Computed values

Al5Sb3Se3 (Pmm2) by r²SCAN (remark: signs depend on the cell's orientation) -> second-order non-linear optical coefficient d31 28.3 pm/V, second-order non-linear optical coefficient d32 -26.3 pm/V, second-order non-linear optical coefficient d33 6.45 pm/V
Gd3SbO7 (Cmcm, orthorhombic) by r²SCAN -> E above hull 0.0 meV per atom, atomization energy per atom 6.29 eV/atom, calculated density 7.77 g cm⁻³, formation energy with SOC -3.153 eV/atom